Crystal  Symmetry  Method  Remark  Calculated band gap [eV]
HoPtZr  No. 189  r2SCAN  4f levels left out  0.0